{"compound": "the gas-phase abstraction Ni(Me-amd)2 + CH3 → Ni(CH3NC(CH2)NCH3)(Me-amd) + CH4", "system": "Me-amd: N,N'-dimethylacetamidinate", "method": "PW6B95-D3(BJ)//ωB97X-D3(BJ)", "remark": "the same calculation in ωB97M-V missed its lab check on transition metals' reaction enthalpies", "ΔrH(298 K) [kJ mol⁻¹]": -41.6}
{"compound": "hydroxylated (001) surface of monoclinic HfO₂ with 7.6 bridging OH groups per nm²", "system": "band of the Hf-O stretch of O bonded to three Hf (mixed with the antisymmetric Hf-O stretch of OH bonded to two Hf; antisymmetric Hf-O stretch of O bonded to three Hf; the higher in wavenumber of 2 such; one mode per cell) at the reacting site after the step O-H* + O-HfCl3* → (O)2HfCl2* + HCl (earlier: HfCl4 binds at O-H and loses Cl as HCl; one surface proton had also moved), supercell cross-section 1.1 nm²", "method": "DFT-PBEsol", "remark": "not checked against measurements; the product may have lower forms; less sure, as it couples to atoms that were held", "IR band intensity per simulation cell (electric field along the surface normal) [km/mol]": 2.9}
{"compound": "CH₃CH₂I* dissociation to CH₃CHI* and H* on the Ir(111) surface with 1.9 preadsorbed EtCp ligands per nm²", "system": "cell cross-section 1.61 nm^2", "method": "optB88-vdW//rev-vdW-DF2", "remark": "the same calculation in rev-vdW-DF2 missed its lab check on clean surfaces' barriers; a reactant or product has no intact minimum; the clean surface's cell may differ in width", "transition-state energy relative to that on the clean surface, both referenced to the gas phase [eV]": 0.41}
{"compound": "clean Al(111)", "system": "band of the C-H stretch of CH3 bonded to N (the lower in wavenumber of 2 such; one mode per cell) at the reacting site after the step SiMe3(NMe2) → SiMe3* + NMe2*, supercell cross-section 1.1 nm²", "method": "DFT-PBEsol", "remark": "not checked against measurements; the product may have lower forms", "IR band intensity per simulation cell (electric field along the surface normal) [km/mol]": 27}
{"compound": "clean anatase-TiO₂(101)", "system": "reaction AlMe2(OiPr) → AlMe(OiPr)* + Me* (dissociative adsorption), slab area 1.16 nm² per cell", "method": "r2SCAN+rVV10", "saddle-point distance R(Al···O) of the bond formed in the reaction [angstrom]": 1.74, "saddle-point distance R(C···Ti) of the bond formed in the reaction [angstrom]": 2.13, "TS bond length of the scissile Al-C bond [angstrom]": 3.01}
{"compound": "(101) face of α-cristobalite (SiO₂) bearing 4.9 single silanols (≡Si–OH) per square nanometre", "system": "reaction O-WF5* + H2Se → O-WF4(SeH)* + HF (co-reactant's ligand exchange; following O-H* + WF6 → O-WF5* + HF; the grafted W is bonded to one O of the surface), slab area 1.63 nm² per cell", "method": "r2SCAN+rVV10", "remark": "this method missed its lab check on barriers; a higher saddle may lie on the way", "activation energy Ea measured from the adsorbed state [eV]": 0.89, "energy of the transition state with respect to the infinitely separated reactants [eV]": 0.48, "reverse barrier height measured from the adsorbed product state [eV]": 0.37, "overall energy barrier including desorption (largest rise from any state to a subsequent one) [eV]": 1.08}
{"compound": "Mg-doped GaP (F-43m, 7.7×10²⁰ cm⁻³, 3.12% of Ga sites substituted)", "system": "periodically doped with neutral impurities, r2SCAN cell parameters from before doping, excluding SOC", "method": "TASK on r2SCAN geometries", "remark": "not checked against measurements", "ΔE_VBM (doped minus undoped, host cores aligned) [eV]": 0.069, "unfolded spectral weight of the valence band maximum [%]": 97, "proportion of the VBM wavefunction residing on Mg [%]": 0.4, "CBM energy of the doped crystal relative to the pristine CBM, after alignment at the host cores [eV]": 0.058, "remaining spectral weight at the bottom of the conduction band [%]": 97, "CBM weight on Mg [%]": 0.2}
{"compound": "gaseous SiClBr", "system": "name: bromochlorosilylene", "method": "binary-encounter-Bethe (BEB) theory on G0W0 levels//ωB97X-D3(BJ)", "remark": "not checked against measurements", "σ_ion (total, electron impact, 10 eV) [Å²]": 0.0165, "σ_ion (total, electron impact, 12 eV) [Å²]": 0.592, "σ_ion (total, electron impact, 15 eV) [Å²]": 2.36, "σ_ion (total, electron impact, 20 eV) [Å²]": 5.28, "σ_ion (total, electron impact, 30 eV) [Å²]": 8.78, "σ_ion (total, electron impact, 50 eV) [Å²]": 11.0}
{"compound": "ZnInGaO4", "space_group": "R3m", "system": "As on In's site, ordered model, neutral, 1e20 defects/cm³", "method": "r2SCAN + T-matrix and Boltzmann transport", "remark": "this method missed its lab check; the real, disordered material conducts heat much less well", "κph(300 K) along c [W m-1 K-1]": 15.4}
{"compound": "amorphous 3:1:2 indium-gallium-zinc oxide", "system": "metal atom (of those within 4 Å) whose 1s level changes most at interstitial H (charge +1)", "method": "HSE06 on r2SCAN geometries", "remark": "such values missed their lab check, which had only other elements; a learned potential made the glass; some sites aren't minima in HSE06; some sites include a lasting rearrangement of the glass", "average magnitude of C_Q = e²qQ/h for ¹¹⁵In over 11 sites where the species is In [MHz]": 247, "minimum magnitude of the ¹¹⁵In quadrupolar coupling constant C_Q over 11 In sites [MHz]": 127, "largest ¹¹⁵In NMR quadrupolar coupling magnitude C_Q among 11 sites where the atom in question is indium [MHz]": 342, "1σ dispersion in the magnitude of C_Q (e²qQ/h) for ¹¹⁵In over 11 indium sites [MHz]": 76, "average absolute ¹¹⁵In quadrupole coupling constant C_Q for the 5 sites where In is bonded to 5 O [MHz]": 265}
{"compound": "amorphous Ga-Zn-O with Ga:Zn = 2:1", "system": "Ga atom (bonded to 4 O at 1.78 to 1.87 Å), melt-quench model no. 8, without defects", "method": "LAK on r2SCAN geometries", "remark": "such values missed their lab check; a learned potential made the glass", "⁷¹Ga quadrupolar coupling constant C_Q [MHz]": 14.7}
{"compound": "reaction Ru(Me-amd)2(CO)2* → Ru(Me-amd)2(CO)* + CO* on Ru(10-15) precovered with 5.9 NH per nm²", "system": "1.69 nm² cell, Me-amd: N,N'-dimethylacetamidinate", "method": "RPBE//rev-vdW-DF2", "remark": "the layer rearranges into a higher form than its reference, and a lower one may exist; the search may have missed a lower arrangement of the layer; any barrier to entering the layer is left out", "transition-state level on the energy profile, with the gas-phase reactant as zero [eV]": 1.66}